Simulation summary

CsRbWO4 in I-4, no. 82 (lattice fixed to that of CsRbOsO4) was studied in r2SCAN+rVV10, where its electron effective mass equals 0.66 m₀.
Within vdW-DF, Sn3SiO8 in I-42m, no. 121 is found to have an electron effective mass of 0.09 m₀.
InGa4AlAs6 in Pmm2, no. 25 was studied in vdW-DF, where its electron effective mass equals 0.04 m₀.
C4H4Cl2HgN2O in P21/c (at 6 GPa) was studied in HSE06+D3 (remark: doubtful: two programs disagree under rVV10), where its electron effective mass equals 1.36 m₀.
Within r2SCAN meta-GGA, Na2CN2 in C2/m, no. 12 is found to have an electron effective mass of 0.69 m₀.
CsH3Zn2S2O10 in C2/m, no. 12 was studied in DFT (PBEsol), where its electron effective mass equals 0.50 m₀.
Within revTPSS, PbHg2S2Se in Cmc2_1, no. 36 is found to have an electron effective mass of 0.88 m₀.
Sr3Sc2O6 in I4/mmm, no. 139 (+4.5% shear deformation between [100] and [001]) was studied in EV93, where its electron effective mass equals 1.47 m₀.